Simulation summary

With harmonic transition-state theory on RPBE//rev-vdW-DF2, we obtain for the reaction Rh(CH2CHCHCH2)(Cp)* → Rh(Cp)* + CH2CHCHCH2* on Rh(111) precovered with 12.7 H per nm² (slab cell with a surface area of 1.57 nm²) (remark: an adsorbate's ring lies on the surface, and has nearly left its metal; an adsorbed state may be short-lived; no saddle was found on the path; may be too fast, as any rise to the separated fragments isn't counted; the reactant is unbound in this method, so this means little) a lg(k$_{fwd}$/s⁻¹) at 200 °C of 3.9, a lg(k$_{fwd}$/s⁻¹) at 300 °C of 6.2 and a lg(k$_{fwd}$/s⁻¹) at 400 °C of 7.8.
Calculations on the reaction Ru(MeCp)2* → Ru(MeCp)* + (MeCp)* on Ru(0001) precovered with 7.5 NH per nm² (slab cell with a surface area of 1.59 nm²) with harmonic transition-state theory on optB88-vdW//rev-vdW-DF2 (remark: the same calculation in rev-vdW-DF2 missed its lab check on clean surfaces' barriers; the layer has a lower arrangement that the search missed; DFT didn't follow the whole path; may be too fast, as any rise to the separated fragments isn't counted) yield a lg(k$_{fwd}$/s⁻¹) at 200 °C of -8.6, a lg(k$_{fwd}$/s⁻¹) at 300 °C of -4.8, a lg(k$_{fwd}$/s⁻¹) at 400 °C of -2.1 and a log10 of the probability of reaction per impinging gas molecule at 300 °C, provided the layer does not block it of -12.5.
With harmonic transition-state theory on r2SCAN+rVV10//rev-vdW-DF2, we obtain for the dissociation of adsorbed HCHO into adsorbed CH$_{2}$ and O on CO-precovered Mo(110) (12.5 CO per nm²) (slab cell with a surface area of 1.12 nm²) (remark: the same calculation in rev-vdW-DF2 missed its lab check on clean surfaces' barriers) a lg(k$_{fwd}$/s⁻¹) at 200 °C of 3.8, a lg(k$_{fwd}$/s⁻¹) at 300 °C of 5.5, a lg(k$_{fwd}$/s⁻¹) at 400 °C of 6.7 and a log10 of the reverse rate coefficient in s⁻¹ per surface site at 300 °C, for unit coverages of the reacting species of -10.0.
Calculations on AlH(N(CH$_{3}$)$_{3}$)(a) → Al(N(CH$_{3}$)$_{3}$)(a) + H(a) over Al-terminated NiAl(100) with harmonic transition-state theory on RPBE//rev-vdW-DF2 yield a lg(k$_{fwd}$/s⁻¹) at 200 °C of 10.4, a lg(k$_{fwd}$/s⁻¹) at 300 °C of 10.9, a lg(k$_{fwd}$/s⁻¹) at 400 °C of 11.3 and a log10 of the reverse rate coefficient in s⁻¹ per surface site at 300 °C, for unit coverages of the reacting species of 6.7.
With harmonic transition-state theory on optB88-vdW//rev-vdW-DF2, we obtain for Ir(CH$_{2}$CHCH$_{2}$)$_{3}$* dissociation to Ir(CH$_{2}$CHCH$_{2}$)$_{2}$(CH$_{2}$CHCH)* + H* at the (111) surface of iridium (remark: the same calculation in rev-vdW-DF2 missed its lab check on barriers) a lg(k$_{fwd}$/s⁻¹) at 200 °C of 9.9, a lg(k$_{fwd}$/s⁻¹) at 300 °C of 10.4, a lg(k$_{fwd}$/s⁻¹) at 400 °C of 10.7 and a log10 of the reverse rate coefficient in s⁻¹ per surface site at 300 °C, for unit coverages of the reacting species of -11.3.
Calculations on the dissociation of adsorbed Si$_{2}$H$_{6}$ into adsorbed SiH$_{3}$SiH$_{2}$ and H on Cl-covered, Si-terminated tetragonal MoSi$_{2}$(112) (4.8 Cl nm⁻²) (slab cell with a surface area of 1.24 nm²) with harmonic transition-state theory on RPBE//rev-vdW-DF2 (remark: the surface itself rearranges; the layer rearranges into a higher form than its reference, and a lower one may exist; only an estimate, as no saddle converged; the reactant is unbound in this method, so this means little) yield a lg(k$_{fwd}$/s⁻¹) at 200 °C of 2.1, a lg(k$_{fwd}$/s⁻¹) at 300 °C of 3.8 and a lg(k$_{fwd}$/s⁻¹) at 400 °C of 4.9.
Calculations on AlH2Cp(ads) → AlH$_{2}$(ads) + C5H5(ads) on Al/Ru-terminated RuAl (110) with harmonic transition-state theory on r2SCAN+rVV10//rev-vdW-DF2 (remark: the same calculation in rev-vdW-DF2 missed its lab check on barriers; an adsorbate's ring lies on the surface, and has nearly left its metal; only an estimate, as no saddle converged; the slab's lower magnetic state isn't used; further bonds break past the saddle) yield a lg(k$_{fwd}$/s⁻¹) at 200 °C of 5.9, a lg(k$_{fwd}$/s⁻¹) at 300 °C of 7.4 and a lg(k$_{fwd}$/s⁻¹) at 400 °C of 8.5.